First-principles data

[harmonic transition-state theory on RPBE//rev-vdW-DF2] loss of one Cl atom from adsorbed BCl3 to the Mo(321) surface, leaving BCl2* and Cl* (remark: a reactant or product has no intact minimum): log10 of the forward rate constant in s⁻¹ (200 °C) = 12.3, log10 of the forward rate constant in s⁻¹ (300 °C) = 12.4, log10 of the forward rate constant in s⁻¹ (400 °C) = 12.5, log10 of the reaction probability per collision from the gas (300 °C) = 0.0
[harmonic transition-state theory on rev-vdW-DF2] loss of one O atom from adsorbed CCCHCO to the Cu(111) surface, leaving CCHCC* and O* (remark: this method missed its lab check on barriers): log10 of the forward rate constant in s⁻¹ (200 °C) = -7.5, log10 of the forward rate constant in s⁻¹ (300 °C) = -4.0, log10 of the forward rate constant in s⁻¹ (400 °C) = -1.6, log10 of the backward rate constant in s⁻¹ (300 °C, per site at unit coverages) = 5.7
[harmonic transition-state theory on optB88-vdW//rev-vdW-DF2] detachment of C2H4 from surface-bound Ir(C2H4), with both C2H4 and Ir staying adsorbed, on Ir(111) (remark: the same calculation in rev-vdW-DF2 missed its lab check on barriers): log10 of the forward rate constant in s⁻¹ (200 °C) = 0.3, log10 of the forward rate constant in s⁻¹ (300 °C) = 2.3, log10 of the forward rate constant in s⁻¹ (400 °C) = 3.7, log10 of the backward rate constant in s⁻¹ (300 °C, per site at unit coverages) = 8.9
[harmonic transition-state theory on rev-vdW-DF2] the reaction NO* → N* + O* on Mo/Si-terminated tetragonal MoSi2(110) (remark: this method missed its lab check on barriers): log10 of the forward rate constant in s⁻¹ (200 °C) = 12.9, log10 of the forward rate constant in s⁻¹ (300 °C) = 12.9, log10 of the forward rate constant in s⁻¹ (400 °C) = 13.0, log10 of the backward rate constant in s⁻¹ (300 °C, per site at unit coverages) = -10.0